Calculated properties

formula, space group, functional, result, measured
Tl2Fe2HfMo6O24, P-1, r²SCAN+U, theoretical density 4.73 g/cm³; E_hull (compound itself excluded from the hull) 6 meV per atom, -
columbite-type NiNb2O6, -, r²SCAN+U, theoretical density 5.61 g/cm³; E_hull (compound itself excluded from the hull) -41 meV per atom, -
Pd2S3, "Pmmn, orthorhombic", r²SCAN+rVV10, theoretical density 4.84 g/cm³; E_hull (compound itself excluded from the hull) 85 meV per atom; E_coh per atom 3.93 eV atom⁻¹, -
La8Sc7MoO24, "P-1, triclinic", HSE06, theoretical density 5.97 g/cm³; E_hull (compound itself excluded from the hull) 7 meV per atom, -
LaIr6Si4, P-6m2, r2SCAN, theoretical density 14.14 g/cm³; E_hull (compound itself excluded from the hull) -9 meV per atom; E_coh per atom 6.81 eV atom⁻¹; N(E_F) 0.28 per eV per atom, -
Hf2N2S, "P-3m1, trigonal", r2SCAN, theoretical density 9.73 g/cm³; E_hull (compound itself excluded from the hull) 15 meV per atom; E_coh per atom 7.03 eV atom⁻¹, -
Sn2P2Se6, "Pc, monoclinic", r²SCAN+rVV10, theoretical density 4.90 g/cm³; E_hull (compound itself excluded from the hull) 10 meV per atom; E_coh per atom 3.32 eV atom⁻¹, Sn2P2Se6 (phase not stated): density = 4.99 g/cm³ (monoclinic)
PbZrO3, "Pbam, orthorhombic", r2SCAN, theoretical density 8.00 g/cm³; E_hull (compound itself excluded from the hull) 34 meV per atom; E_coh per atom 6.12 eV atom⁻¹, density = 8.3 g/cm³
NaSr2Pd, "C2/m, monoclinic", r2SCAN, theoretical density 3.39 g/cm³; E_hull (compound itself excluded from the hull) 19 meV per atom; E_coh per atom 2.52 eV atom⁻¹; N(E_F) 0.58 per eV per atom, -
Sc6Ru7Ga16, "Fm-3m, cubic", r2SCAN, theoretical density 7.42 g/cm³; E_hull (compound itself excluded from the hull) 45 meV per atom; E_coh per atom 4.47 eV atom⁻¹; N(E_F) 0.48 per eV per atom, -
Ti6GaSn, "P-6m2, hexagonal", PBEsol, theoretical density 5.95 g/cm³; E_hull (compound itself excluded from the hull) 17 meV per atom; N(E_F) 0.72 per eV per atom, -
ScInS3, "Cmc2_1, orthorhombic", r²SCAN+rVV10, theoretical density 3.65 g/cm³; E_hull (compound itself excluded from the hull) 52 meV per atom; E_coh per atom 4.64 eV atom⁻¹, -
CdBe2Se3, "Fdd2, orthorhombic", r²SCAN+rVV10, theoretical density 5.00 g/cm³; E_hull (compound itself excluded from the hull) 46 meV per atom; E_coh per atom 3.69 eV atom⁻¹, -
KSnBr3, "Pnma, orthorhombic", r²SCAN+rVV10, theoretical density 4.14 g/cm³; E_hull (compound itself excluded from the hull) 4 meV per atom; E_coh per atom 3.07 eV atom⁻¹, -
SrGeSe2, Pmc21, r²SCAN+rVV10, theoretical density 5.12 g/cm³; E_hull (compound itself excluded from the hull) 42 meV per atom; E_coh per atom 4.15 eV atom⁻¹, -
LaGe, "Pnma, orthorhombic", r2SCAN, theoretical density 6.51 g/cm³; E_hull (compound itself excluded from the hull) 14 meV per atom; E_coh per atom 4.83 eV atom⁻¹; N(E_F) 0.74 per eV per atom, -
Mn2GaO4, "Imma, orthorhombic", r²SCAN+U, theoretical density 5.25 g/cm³; E_hull (compound itself excluded from the hull) 21 meV per atom, -
Li2NiOF2, "P4/nmm, tetragonal", r²SCAN+rVV10, theoretical density 4.17 g/cm³; E_hull (compound itself excluded from the hull) 43 meV per atom; E_coh per atom 4.63 eV atom⁻¹, -
Ti47CrIn16, "Cm, monoclinic", r2SCAN, theoretical density 5.87 g/cm³; E_hull (compound itself excluded from the hull) 10 meV per atom; E_coh per atom 4.28 eV atom⁻¹; N(E_F) 0.73 per eV per atom, -
La4As3S, "Cmmm, orthorhombic", r²SCAN+rVV10, theoretical density 5.94 g/cm³; E_hull (compound itself excluded from the hull) 3 meV per atom; E_coh per atom 5.66 eV atom⁻¹; N(E_F) 0.25 per eV per atom, -
Zr27Ti26WC54, "P-1, triclinic", r2SCAN, theoretical density 6.01 g/cm³; E_hull (compound itself excluded from the hull) 61 meV per atom; E_coh per atom 7.35 eV atom⁻¹; N(E_F) 0.14 per eV per atom, -
K2B4O5(OH)4·H2O, "P-1, triclinic", r2SCAN, theoretical density 2.14 g/cm³; E_hull (compound itself excluded from the hull) -1 meV per atom; E_coh per atom 5.09 eV atom⁻¹, -
LaGaOSe2, "Pca2_1, orthorhombic", r2SCAN, theoretical density 5.76 g/cm³; E_hull (compound itself excluded from the hull) -12 meV per atom; E_coh per atom 4.99 eV atom⁻¹, -
BaCu2O2, "I4_1/amd, tetragonal", r2SCAN, theoretical density 5.98 g/cm³; E_hull (compound itself excluded from the hull) -4 meV per atom; E_coh per atom 4.60 eV atom⁻¹, -